First-principles data

Formula, Symmetry, System, Theory, Remark, Only stable charge [e]
galena (PbS), Fm-3m, Ge on Pb's site, DD-RSH-CAM, this method missed its lab check, 0.00